SrMgCo2Si2 in P-3m1 / PET-OMat-S (machine-learned potential) / shear modulus (Hill average) 52.70 GPa / Young's modulus (Hill average) 129.0 GPa / elastic constant C11 178.3 GPa / elastic constant C12 48.08 GPa / elastic constant C13 32.81 GPa / elastic constant C33 128.5 GPa
K2TeS2 in Cmc21 / PET-OMat-S (machine-learned potential) / formation energy -0.82 eV per atom
tetragonal Ag₅Cu₄ in I4/mmm / MACE-MPA-0 (machine-learned potential) / shear modulus (Hill average) 25.67 GPa / Young's modulus (Hill average) 70.85 GPa / elastic constant C11 129.6 GPa / elastic constant C12 66.83 GPa / elastic constant C13 96.37 GPa / elastic constant C33 108.7 GPa
hexagonal ScInS₂ in P6₃/mmc, under biaxial strain of -1.5% in the (0001) plane / PBEsol+D3(BJ)-ATM (remark: doubtful: the gap is so narrow that the bands may be crossed or inverted) / theoretical band gap 0.10 eV
rhombohedral Na₂LaO₆I in R3̄, under biaxial strain of -2% in the (112̄0) plane / GGA-PBEsol / lowest optical phonon at the zone centre (negative if imaginary) 107.0 cm⁻¹ / mean electronic relative permittivity 3.735 / long-wavelength refractive index (mean over directions) 1.933
bcc Ta, under biaxial strain of -0.5% in the (111) plane / GGA-PBEsol / resistivity at 300 K 12.4 μΩ cm [lab value: unstrained Ta (Im-3m): resistivity 12.3 μΩ cm (293 K)]
tetragonal ScTi₂Si₂ in P4/mbm / HSE12s / theoretical band gap 0.00 eV
triclinic KCaI₂Br in P1 / GW (G0W0 from r²SCAN) / theoretical smallest direct gap 6.488 eV
trigonal MgHgZnSe₃ in P3m1, under biaxial strain of -1% in the (112̄0) plane / LDA / volume 25.0 Å³ per atom
tetragonal ScAu₂Sn in I4/mmm / GGA-PBEsol / density of states within about 0.2 eV of the Fermi level 0.356 states/eV per atom / mean Fermi velocity 8.782 10⁵ m/s / elastic constant C11 156.6 GPa / elastic constant C12 69.11 GPa / elastic constant C13 112.8 GPa / elastic constant C33 112.5 GPa
monoclinic ordered Ta₀.₅Nb₀.₅As₂ in Cm, uniaxial [001] strain of -1.5% / GGA-PBEsol (remark: without LO-TO splitting) / highest zone-center phonon frequency 295 cm⁻¹
rhombohedral VS₂ in R3̄m, at the lattice parameters of TaS₂ / PBEsol+DMFT / largest lasting moment of a d shell in the paramagnet 0.692 μB / largest instantaneous moment of a d shell 1.881 μB / mass enhancement of the quasiparticles 1.655
rhombohedral CaMgSbCl in R3̄m / rVV10 / formation energy -1.42 eV per atom
monoclinic Y₂H₂O₂SeS in Pm / HSE / theoretical band gap 3.64 eV
Cs2NaLi3F6 in C2 / LDA (remark: doubtful) / hole mass (harmonic mean over directions) 1.695 m_e
monoclinic Ga₄AlAs₃N₂ in C2, under an applied pressure of 16 GPa / PET-OMAD-S (machine-learned potential) / lowest optical phonon at the zone centre (negative if imaginary) 101.2 cm⁻¹
ScAl4N5 in I-4m2, -2.25% uniaxial strain along [100] / r²SCAN (remark: without LO-TO splitting) / highest zone-center phonon frequency 858 cm⁻¹
trigonal ordered MoS₀.₂₅Te₁.₇₅ in P3m1 / PET-MAD-S 1.6 (machine-learned potential) (remark: doubtful: it includes the strain energy of another functional's geometry) / formation energy -0.36 eV per atom
6H-CdI₂ in P3m1 / optB86b-vdW / theoretical band gap 2.18 eV [lab value: CdI2 (phase not stated): band gap 3.1 eV (bulk)]
ZrScRh10 in C2/m, -0.75% uniaxial strain along [100] / HISS / volume 14.3 Å³ per atom
GaAlB2As4 in Amm2 / rSCAN / mean electron effective mass 0.24 electron masses
NaLiAu2F8 in C2/m, +3.6% biaxial strain in the (001) plane, other dimensions held / evGW@r²SCAN / theoretical smallest direct gap 8.215 eV
triclinic Se₅S₃ in P1, under an applied pressure of 2 GPa / HSE06+D3 (remark: without LO-TO splitting) / highest zone-center phonon frequency 432 cm⁻¹
LaLiSTe in R-3m, -0.75% biaxial strain in the (10-10) plane / r²SCAN (remark: without LO-TO splitting) / highest zone-center phonon frequency 316 cm⁻¹